Relaxed structures from a DFT study of these cases:
- the reaction Y* + 3 F* → Y vacancy + YF3(g) at a top Y atom (originally bonded to 3 O and 3 F) on fluorinated bixbyite Y2O3(111), with 3.1 F per nm²
- the reaction Y* + 3 F* + 2 CO(g) → Y vacancy + YF3(CO)2(g) at a top Y atom (originally bonded to 3 O and 3 F) on fluorinated bixbyite Y2O3(111), with 3.1 F per nm²
- a top Y atom (originally bonded to 3 O and 3 F) carrying 1 CO on fluorinated bixbyite Y2O3(111), with 3.1 F per nm²

They can include metastable forms and reference structures, such as a clean host or a free molecule. Learned potentials proposed many of the starting structures, and made any amorphous part.

A molecule (2 C, 3 F, 2 O and 1 Y atoms), relaxed in r2SCAN+rVV10:
8
pbc="F F F"
Y -0.001 0.005 0.005
F 0.78 -1.182 -1.422
F -1.983 -0.012 0.355
F 1.2 1.202 1.091
C -0.338 1.969 -1.845
O -0.478 2.771 -2.613
C 0.34 -1.97 1.836
O 0.481 -2.782 2.593

A molecule (2 C, 3 F, 2 O and 1 Y atoms), relaxed in r2SCAN+rVV10:
8
pbc="F F F"
Y 0.055 -0.866 0.561
F 0.788 -2.109 -0.823
F -1.849 -1.211 1.141
F 1.316 -0.339 2.044
C -1.741 0.506 -0.961
O -2.697 0.856 -1.43
C 1.646 1.211 -0.228
O 2.482 1.953 -0.304
